Simulation summary

amorphous InGaZnO4, O atom (bonded to 2 Ga and 1 Zn; 2.85 Å from the defect) at an O vacancy holding two H (charge 0; as two H on metals; the missing O was bonded to 1 Ga and 2 Zn; nearest metals Zn at 1.5 Å, Zn at 2.7 Å, Zn at 2.8 Å, Zn at 3.5 Å and Ga at 3.5 Å)
functional: DFT (r2SCAN)
remark: such values missed their lab check; a learned potential made the glass; the structure isn't a minimum in HSE06; includes a lasting rearrangement of the glass
¹⁷O quadrupolar coupling constant C_Q: 5.27 MHz
ηQ: 0.79